DFT results

DFT (PBEsol) gives full-Heusler AuBa2Sb (remark: without LO-TO splitting) a highest Γ-point phonon frequency of 102 cm-1.
r2SCAN meta-GGA predicts that BaCaSnSb2 in Cmc21 (on the lattice of BaCaZnSb2) (remark: without LO-TO splitting) has a highest Γ-point phonon frequency of 229 cm-1.